We ran PBEsol on CaMg₂NiSe₄ (space group Fmmm) (remark: doubtful: it relaxed to a cell whose proportions differ from the given one's by over 8%) and found that its enthalpy of formation is -1.08 eV/atom.
When Hg2SnSiP4 (space group Aem2) is calculated with rVV10, the enthalpy of formation is 0.04 eV/atom.
We ran HSE06 on LaO₄Sr (space group C2/m) (C2/m ordering, 64% unlike pairs) (remark: doubtful: it includes the strain energy of another functional's geometry) and found that its enthalpy of formation is -2.22 eV/atom.
When RuTa₂ (space group P-3m1) is calculated with LDA (remark: doubtful: it includes the strain energy of another functional's geometry), the enthalpy of formation is -0.27 eV/atom.
When Ga₅N₃P₂ (space group R3m) is calculated with PET-OMAD-S (machine-learned potential), the enthalpy of formation is -0.30 eV/atom.
We ran LDA on Al₃Ni₂Ru (space group P-3m1) (remark: doubtful: it includes the strain energy of another functional's geometry) and found that its enthalpy of formation is -0.67 eV/atom.
We ran r2SCAN on AlCo₅Ti₄ (space group P4/mmm) (remark: doubtful: it includes the strain energy of another functional's geometry) and found that its enthalpy of formation is -0.46 eV/atom.
We ran r2SCAN on Ba₂Bi₄CaNa₄Sr (space group C2/m) and found that its enthalpy of formation is -0.88 eV/atom.
We ran r2SCAN on NiPd3InBi (space group P3m1) and found that its enthalpy of formation is -0.19 eV/atom.
When Ba₄Bi₂Se (space group I4/mmm) is calculated with PBEsol, the enthalpy of formation is -1.12 eV/atom.
We ran HSE06 on Cl₆NaZr₂ (space group P-31m) (remark: doubtful: it includes the strain energy of another functional's geometry) and found that its enthalpy of formation is -1.71 eV/atom.
When CNTiZr (space group P4mm) is calculated with optB88-vdW, the enthalpy of formation is -1.59 eV/atom.
We ran PBEsol on Cu₂Se₄Sr (space group I4₁/a) (remark: doubtful: it includes the strain energy of another functional's geometry) and found that its enthalpy of formation is -0.51 eV/atom.
We ran SevenNet-0 (machine-learned potential) on B₂FeW₂ (space group P4/mbm) and found that its enthalpy of formation is -0.47 eV/atom.
We ran PET-OMat-S (machine-learned potential) on Ge₃S₂Sn₂Te₃ (space group R3m) and found that its enthalpy of formation is -0.19 eV/atom.
When AlCoCu₂O₄ (space group P-3m1) is calculated with RPA@r2SCAN, the enthalpy of formation is -1.70 eV/atom.
When Si₅Sn (space group C222) is calculated with MACE-MPA-0 (machine-learned potential), the enthalpy of formation is 0.09 eV/atom.
We ran PBEsol on Li₃Pd₂PtSi₃Y₃ (space group Imm2) and found that its enthalpy of formation is -0.78 eV/atom.
When Cl₃CsNa₂ (space group P-3m1) is calculated with HSE06, the enthalpy of formation is -1.92 eV/atom.
When C₄Nb₃ (space group Immm) is calculated with HSE06, the enthalpy of formation is 0.26 eV/atom.
We ran PBEsol+D3(BJ) on AsFO (space group Pnma) and found that its enthalpy of formation is -1.52 eV/atom.
We ran MACE-MPA-0 (machine-learned potential) on CaLa₂Nb₂O₉ (space group I4/mmm) and found that its enthalpy of formation is -3.15 eV/atom.
When MnSn2 (space group P4/mmm) is calculated with PET-OMat-S (machine-learned potential) (remark: not the ground state), the enthalpy of formation is 0.15 eV/atom. Experiment gives MnSn2 (tetragonal, I4/mcm) a formation enthalpy of -27.4 kJ/mol (298 K).
We ran BLYP on C₄TiV₅ (space group P4/m) (remark: doubtful: it includes the strain energy of another functional's geometry) and found that its enthalpy of formation is -0.38 eV/atom.
When Ag₂Se₃Si (space group Cmc2₁) is calculated with PBEsol, the enthalpy of formation is -0.22 eV/atom.
We ran PET-MAD-S 1.6 (machine-learned potential) on AlGa₂In₃P₃Sb₃ (space group P31c) and found that its enthalpy of formation is -0.30 eV/atom.
When Au₂Bi₃In (space group P4/mmm) is calculated with PBEsol, the enthalpy of formation is 0.05 eV/atom.
We ran rVV10 on Co₂CuRu₂ (space group I4mm) (remark: doubtful: it includes the strain energy of another functional's geometry) and found that its enthalpy of formation is 0.24 eV/atom.
We ran SOGGA on Mo₄Nb₃Ta₃W₄ (space group Amm2) (Amm2 ordering, 50% unlike pairs) (remark: doubtful: it includes the strain energy of another functional's geometry) and found that its enthalpy of formation is -0.06 eV/atom.
When ordered Sb₄Se₀.₅S₂.₅ (space group C2/m) is calculated with rev-vdW-DF2, the enthalpy of formation is -0.22 eV/atom.
We ran r2SCAN+SOC on AsAu₂Se (space group R-3m) (remark: doubtful: it includes the strain energy of another functional's geometry) and found that its enthalpy of formation is 0.08 eV/atom.
We ran r2SCAN on CdHgS₄Sn₂ (space group P2/m) and found that its enthalpy of formation is -0.29 eV/atom.